a Si vacancy near the interface of SiO2 on Si(111), 3.8 Å into the Si from interface 2, at a site bonded to 4 Si
functional: HSE06
remark: one site in one model
net spin moment of the cell at charge -1: 1 Bohr magnetons
d_min(Si–Si) across the vacancy, q = -1: 2.59 angstrom
Hirshfeld spin on the main spin-bearing atom, Si, q = -1: 0.29 Bohr magnetons

amorphous In-Ga-Zn oxide (In:Ga:Zn = 1:3:2), O atom (bonded to 1 In and 2 Ga; 3.55 Å from the defect) at an O vacancy (charge +2; the missing O was bonded to 3 Ga; nearest metals Ga at 1.9 Å, Ga at 2.1 Å, Ga at 2.4 Å, Ga at 3.3 Å and Ga at 3.3 Å)
functional: HSE06 on r2SCAN geometries
remark: such values missed their lab check; a learned potential made the glass; includes a lasting rearrangement of the glass
C_Q (e²qQ/h) of ¹⁷O: 5.26 MHz